Computed values

We ran PBEsol on HSE06 geometries on the Al(Zr)–Vac(O) center in ordered Hf0.5Zr0.5O2 (#7) (polar orthorhombic phase, Hf and Zr in alternate (001) planes, charge 0, spin 1/2, on the O site with 2 Hf and 2 Zr at a mean 2.19 Å, about C1 symmetry, nucleus: O with 2 Hf at 2.14 to 2.23 Å and 2 Zr at 2.16 to 2.24 Å, 2.24 Å from the atom with the most spin) and found that its a_iso(¹⁷O) is -6.04 MHz, its axial component of the ¹⁷O hyperfine tensor, (A∥ − A_iso)/2 is -3.05 MHz, its ¹⁷O quadrupole coupling constant is -1.19 MHz and its N↑ − N↓ in the atom's Voronoi cell is 0.053 electrons. We ran PBEsol on HSE06 geometries on the Y(Al)–Zn(Al) center in sapphire (Al2O3) (charge +2, spin 3/2, about C1 symmetry, nucleus: O with 3 Al at 1.90 to 1.96 Å, 2.81 Å from the atom with the most spin) (remark: the ground state is unsure) and found that its a_iso(¹⁷O) is -9.41 MHz, its axial component of the ¹⁷O hyperfine tensor, (A∥ − A_iso)/2 is -27.6 MHz, its ¹⁷O quadrupole coupling constant is -7.46 MHz and its N↑ − N↓ in the atom's Voronoi cell is 0.531 electrons. When Rh on Zn's site in wurtzite ZnO (P63mc) (charge +2, spin 1/2, about Cs symmetry, nucleus: O with 3 Zn at 2.02 to 2.03 Å and 1 Rh at 2.05 Å, 2.05 Å from the atom with the most spin) is calculated with r2SCAN on HSE06 geometries (remark: in a test radical the isotropic part was over 25% off the all-electron value), the a_iso(¹⁷O) is -2.26 MHz and the axial component of the ¹⁷O hyperfine tensor, (A∥ − A_iso)/2 is -1.95 MHz. We ran HSE on the point defect Ru(Ti) in rutile (TiO2) (charge +2, spin 1, about C2 symmetry, nucleus: O with 1 Ru at 1.93 Å and 2 Ti at 1.98 to 2.03 Å, 1.93 Å from the atom with the most spin, mean of 2 alike) and found that its a_iso(¹⁷O) is -5.76 MHz, its axial component of the ¹⁷O hyperfine tensor, (A∥ − A_iso)/2 is -7.28 MHz, its ¹⁷O quadrupole coupling constant is -3.98 MHz, its η_Q is 0.58, its N↑ − N↓ in the atom's Voronoi cell is 0.150 electrons and its s-projected spin magnetization within the atom's PAW sphere is 0.002 electrons. When the point defect Y(Ge) in argutite (GeO2) (charge 0, spin 1/2, about Cs symmetry, nucleus: O with 3 Ge at 1.87 to 1.92 Å, 2.52 Å from the atom with the most spin, mean of 2 alike) is calculated with PBEsol on HSE06 geometries, the a_iso(¹⁷O) is -1.85 MHz, the axial component of the ¹⁷O hyperfine tensor, (A∥ − A_iso)/2 is -7.35 MHz, the ¹⁷O quadrupole coupling constant is 7.13 MHz and the N↑ − N↓ in the atom's Voronoi cell is 0.043 electrons. We ran DD-PBE0 on HSE06 geometries on the Be(Ga)–Vac(Ga) center in beta-Ga2O3 (charge -1, spin 1/2, on the Ga site with 4 O at a mean 1.84 Å and the Ga site with 6 O at a mean 2.00 Å, about C1 symmetry, nucleus: O with 1 O at 1.30 Å and 1 Ga at 2.20 Å, with the most spin) (remark: this charge is never the stable one; the ground state is unsure) and found that its a_iso(¹⁷O) is -47.4 MHz, its axial component of the ¹⁷O hyperfine tensor, (A∥ − A_iso)/2 is -90.3 MHz, its ¹⁷O quadrupole coupling constant is 15.5 MHz and its N↑ − N↓ in the atom's Voronoi cell is 0.517 electrons. When the Cl(O)–Nb(Zr) center in monoclinic ZrO2 (#14) (charge 0, spin 1, on the O site with 3 Zr at a mean 2.09 Å, about C1 symmetry, nucleus: O with 3 Zr at 2.14 to 2.29 Å and 1 Nb at 2.23 Å, 2.23 Å from the atom with the most spin) is calculated with DD-PBE0 on HSE06 geometries, the a_iso(¹⁷O) is 0.93 MHz, the axial component of the ¹⁷O hyperfine tensor, (A∥ − A_iso)/2 is 1.69 MHz, the ¹⁷O quadrupole coupling constant is -1.59 MHz and the N↑ − N↓ in the atom's Voronoi cell is 0.054 electrons. When the La(Hf)–Nb(Hf) center in monoclinic HfO2 (#14) (charge -1, spin 1/2, about C1 symmetry, nucleus: O with 1 Hf at 2.01 Å, 1 Nb at 2.02 Å and 1 La at 2.39 Å, 2.02 Å from the atom with the most spin) is calculated with r2SCAN on HSE06 geometries (remark: in a test radical the isotropic part was over 25% off the all-electron value), the a_iso(¹⁷O) is -0.64 MHz and the axial component of the ¹⁷O hyperfine tensor, (A∥ − A_iso)/2 is -4.56 MHz. When the point defect Si(Y) in cubic Y2O3 (charge +2, spin 1/2, on the Y site with 6 O at a mean 2.28 Å, about C1 symmetry, nucleus: O with 1 Si at 1.68 Å and 3 Y at 2.53 to 2.79 Å, 2.92 Å from the atom with the most spin) is calculated with HSE, the a_iso(¹⁷O) is -2.74 MHz, the axial component of the ¹⁷O hyperfine tensor, (A∥ − A_iso)/2 is -5.02 MHz, the ¹⁷O quadrupole coupling constant is -4.03 MHz, the η_Q is 0.51, the N↑ − N↓ in the atom's Voronoi cell is 0.026 electrons and the s-projected spin magnetization within the atom's PAW sphere is 0.001 electrons. We ran PBEsol on HSE06 geometries on the S(O)–Zr(Si) center in alpha-quartz SiO2 (#154) (charge +1, spin 1/2, about C1 symmetry, nucleus: O with 1 Si at 1.61 Å and 1 Zr at 1.90 Å, 2.91 Å from the atom with the most spin) and found that its a_iso(¹⁷O) is -2.74 MHz, its axial component of the ¹⁷O hyperfine tensor, (A∥ − A_iso)/2 is -3.41 MHz, its ¹⁷O quadrupole coupling constant is -2.52 MHz and its N↑ − N↓ in the atom's Voronoi cell is 0.022 electrons. We ran DD-PBE0 on HSE06 geometries on the B(Mg)–Vac(O) center in MgO (charge +2, spin 1/2, about Cs symmetry, nucleus: O with 6 Mg at 2.05 to 2.12 Å, 2.1 Å from the atom with the most spin, mean of 2 alike) and found that its a_iso(¹⁷O) is -20.8 MHz, its axial component of the ¹⁷O hyperfine tensor, (A∥ − A_iso)/2 is -3.61 MHz, its ¹⁷O quadrupole coupling constant is -0.43 MHz and its N↑ − N↓ in the atom's Voronoi cell is 0.024 electrons. We ran r2SCAN on HSE06 geometries on the point defect Ru(Ti) in tetragonal SrTiO3 (#140) (charge +2, spin 1, about C1 symmetry, nucleus: O with 1 Ru at 1.86 Å, 1 Ti at 2.16 Å and 2 Sr at 2.70 to 2.74 Å, 1.86 Å from the atom with the most spin, mean of 2 alike) (remark: some of the distortion may be the host's own; in a test radical the isotropic part was over 25% off the all-electron value) and found that its a_iso(¹⁷O) is -6.01 MHz and its axial component of the ¹⁷O hyperfine tensor, (A∥ − A_iso)/2 is -10.1 MHz.